LiLa4AuO8 in #65
functional: vdW-DF-cx
electron effective mass: 0.58 m0

anatase hafnium(IV) oxide in #141
functional: PBEsol
remark: doubtful: it includes the strain energy of another functional's geometry
ΔH_f: -3.64 eV/atom
lab value: HfO2 (phase not stated): formation enthalpy = -271.1 kcal/mol (298 K)

Cd2SnS3 in #164
functional: r2SCAN
average volume per atom: 21.7 Å^3/atom

AlGaPAs in #24
functional: PET-OMat-S (machine-learned potential)
energy relative to the ordered P-4m2 structure: 0.327 meV atom⁻¹